Calculated properties

Within HSE06 ΔSCF on r²SCAN+rVV10 geometries, a surface Hf atom (bonded to 6 O, and to Cl of the adsorbate; 1.9 Å below the adsorbate-free surface's top heavy atom; one of 2 alike) beside intact adsorbed TiCl4 on monoclinic HfO<sub>2</sub>(-111) hydroxylated to 2.3 bridged and 2.3 terminal OH groups/nm² (surface coverage 0.76 nm⁻²) (remark: its lab check passed, but had no case like this; its calibration, in a metal, may not carry over; a bond of the surface opens; less sure for a transition metal in a compound) is found to have a core-level Hf 4f7/2 binding energy (from the vacuum level of the adsorbate-free surface, calibrated to one measured line) of 21.33 eV.